DFT results

With SevenNet-l3i5 (machine-learned potential), we obtain for CaZn3O4 (R3m) (-2.4% uniaxial strain along [11-20]) a mean atomic volume of 13.5 Å^3/atom.